First-principles data

BiGaWO6 (P31c)
functional: r2SCAN meta-GGA
calculated bandgap energy: 2.5 eV

cubic pyrochlore Sc2Ge2O7
functional: HSE06 hybrid DFT
calculated bandgap energy: 5.6 eV

HfZr35Ni11N12Po (No. 1)
functional: r2SCAN meta-GGA
calculated bandgap energy: 0.0 eV

Rb3K3Sn2O3I4 (P-3m1)
functional: HSE06 hybrid DFT
calculated bandgap energy: 3.4 eV

LiMg7Hg7TcSe8S8 (Pm)
functional: HSE06 hybrid DFT
calculated bandgap energy: 0.9 eV

Gd3Sb5O12 (I-43m)
functional: HSE06 hybrid DFT
calculated bandgap energy: 4.2 eV

Li3Ba3Sm2ScO9 (No. 62)
functional: HSE06 hybrid DFT
remark: 4f levels left out
calculated bandgap energy: 4.2 eV

Lu2ReSi3 (No. 194)
functional: r2SCAN meta-GGA
calculated bandgap energy: 0.0 eV